1. baddeleyite-type hafnium dioxide, Nb dopant on a Hf site next to a Mg dopant on a Hf site: hybrid DFT (HSE06) (remark: the host may rearrange around Mg_Hf–Nb_Hf(+1)) (-/+) charge transition level above the VBM 1.12 eV, (-/+) charge transition level below the CBM 4.57 eV